Po1 Se2 [P-3m1] / r2SCAN with spin-orbit coupling / E_inv (r2SCAN, negative for inverted bands) -0.02 eV
Bi2 I2 Sn1 [R-3m] / r2SCAN with spin-orbit coupling / E_inv (r2SCAN, negative for inverted bands) -0.78 eV
ordered Hg0.5Cd0.5O [C2/m] / r2SCAN with spin-orbit coupling / E_inv (r2SCAN, negative for inverted bands) 2.45 eV
zinc blende HgO / r2SCAN with spin-orbit coupling / E_inv (r2SCAN, negative for inverted bands) -1.83 eV
CaAuN [F-43m] / r2SCAN with spin-orbit coupling / E_inv (r2SCAN, negative for inverted bands) -2.54 eV
tetragonal InTe [I4/mcm] / r2SCAN with spin-orbit coupling / E_inv (r2SCAN, negative for inverted bands) 1.20 eV
As2 Ca1 Sn2 [R-3m] / r2SCAN with spin-orbit coupling / E_inv (r2SCAN, negative for inverted bands) -0.19 eV
As2 Pb2 Sr1 [R-3m] / r2SCAN with spin-orbit coupling / E_inv (r2SCAN, negative for inverted bands) -0.22 eV
Ba1 Li1 Sb1 [P63/mmc] / r2SCAN with spin-orbit coupling / E_inv (r2SCAN, negative for inverted bands) 1.07 eV
Ba1 Ca1 Pb1 [P4/nmm] / r2SCAN with spin-orbit coupling / E_inv (r2SCAN, negative for inverted bands) 0.12 eV
Sn1 Te1 [P63/mmc] / r2SCAN with spin-orbit coupling / E_inv (r2SCAN, negative for inverted bands) -0.42 eV
Al1 Re1 Si1 [Ibam] / r2SCAN with spin-orbit coupling / E_inv (r2SCAN, negative for inverted bands) 0.64 eV
As2 Sn2 Sr1 [P-3m1] / r2SCAN with spin-orbit coupling / E_inv (r2SCAN, negative for inverted bands) 0.18 eV
Ba2 Pb1 [P63/mmc] / r2SCAN with spin-orbit coupling / E_inv (r2SCAN, negative for inverted bands) -1.05 eV
Pb1 S3 Sn2 [I4/mmm] / r2SCAN with spin-orbit coupling / E_inv (r2SCAN, negative for inverted bands) -0.40 eV
BaSn2Bi2Sb2 [R-3m] / r2SCAN with spin-orbit coupling / E_inv (r2SCAN, negative for inverted bands) -0.86 eV